GW (G0W0 from HSE06) predicts that orthorhombic chlorine [Cmce, #64] (+2.25% uniaxial strain along [100], other dimensions held) has a calculated band gap E<sub>g</sub> of 7.02 eV. mBJ gives InGeS3 [C2/m] a calculated band gap E<sub>g</sub> of 1.34 eV. HSEsol predicts that Hf3Rh [Pm-3n] has a calculated band gap E<sub>g</sub> of 0.00 eV. DFT-HSE06 predicts that LiSnNO [Pmmn] has a calculated band gap E<sub>g</sub> of 2.37 eV. SCAN+rVV10 predicts that rhombohedral AgTlO<sub>2</sub> [R-3m, #166] has a calculated band gap E<sub>g</sub> of 0.00 eV. HSE06+D3(BJ) predicts that InSnS [R-3m] has a calculated band gap E<sub>g</sub> of 0.00 eV. DFT-HSE06 gives SiGeS4 [P-3m1] a calculated band gap E<sub>g</sub> of 1.32 eV. PBEsol+D3(BJ) gives monoclinic benzene (C<sub>6</sub>H<sub>6</sub>) (-1.5% biaxial strain in the (001) plane) a calculated band gap E<sub>g</sub> of 4.31 eV.